According to PBEsol, TiMoCo₄ (F4̄3m) (+1.5% uniaxial strain parallel to [111]) has an electronic density of states near the Fermi level (within about 0.2 eV) of 1.758 states/eV per atom, an E_strain of 2.795 meV atom⁻¹ and a longitudinal stress in uniaxial tension (+) or compression (−) of 5.433 GPa.
At the PBE level, ordered Mg₀.₂₅Cd₀.₂₅Zn₀.₅O (R3m) ((0001) plane strained biaxially by +1.5%) shows a conduction-band effective mass of 0.15 m₀.
According to rVV10, GaGe (P6₃mc) (remark: doubtful) has a mean carrier speed at the Fermi energy of 8.730 10⁵ m/s.
According to revPBE+D3(BJ), Rb₅AgSe₃ (P6̄2m) has a conduction-band effective mass of 0.29 m₀.
According to PET-OMat-S (machine-learned potential), Ga₅AlP₆ (Pm) ((001) plane strained biaxially by -1.5%) has a cell volume per atom of 20.4 A^3/atom.
At the LDA level, Sc₃In₂AlN₆ (C2/m) ((001) plane strained biaxially by +1.5%) shows a conduction-band effective mass of 0.58 m₀.
At the LDA (VWN) level, SrEuMg₄Sb₄ (P2/m) shows a maximum atom-resolved spin moment of 6.821 μ_B.
According to PBEsol, Mg3Cu5 (C222) (+2% uniaxial strain along [001]) has a longest center-to-vertex distance in the Mg coordination polyhedron of 2.816 angstrom and an average transverse strain of -0.674 %.
According to rVV10+U, KLaSn₂O₆ (P4/mmm) has a conduction-band effective mass of 0.19 m₀.
At the LDA level, K₆IrCrF₁₂ (R3̄m) shows a magnetic moment of 0.15 μB per atom.
At the PBEsol level, CuBaH3 (Pm-3m) shows a D_calc of 5.843 g/cm^3, a mean NN distance of 2.095 angstrom, a unit-cell edge length a of 3.870 angstrom and an average nearest-neighbor distance at the 6-coordinate Cu site of 1.935 angstrom.
At the MACE-MPA-0 (machine-learned potential) level, IrPtNiAl₃ (P4mm) (remark: without LO-TO splitting) shows a highest Γ-point phonon frequency of 366 cm^-1.
At the PBE+U level, CsKCo2F8 (P4/nmm) shows a unit-cell edge length a of 7.841 angstrom and a c-axis length of 6.321 angstrom.
According to PBEsol, In2GeSiO7 (Cm) has a cell volume per atom of 12.5 A^3/atom.
At the PBEsol level, Ga3YN4 (Cm) shows a reciprocal of the direction-averaged inverse hole effective mass of 1.688 m₀.
At the PBEsol level, RuCu₂Al (Fm3̄m) shows an electronic density of states near the Fermi level (within about 0.2 eV) of 0.595 states/eV per atom, a mean carrier speed at the Fermi energy of 3.801 10⁵ m/s, a stiffness matrix element C11 of 180.7 GPa, a stiffness matrix element C12 of 194.1 GPa, a stiffness matrix element C44 of 110.0 GPa and an intraband plasma frequency ω_p (isotropic average) of 4.819 eV.